{"formula": "Fr2P2S6", "sg": "Immm", "xc": "r²SCAN+rVV10", "average electron effective mass [m0]": 1.50}
{"formula": "KUWO6", "sg": "Imma", "xc": "r²SCAN+U", "average electron effective mass [m0]": 1.00}
{"formula": "CrHgO4", "sg": "P2_1/c", "xc": "DFT-r2SCAN", "average electron effective mass [m0]": 3.00}
{"formula": "RaSbO2Cl", "sg": "Cmcm", "xc": "DFT-r2SCAN", "average electron effective mass [m0]": 0.84}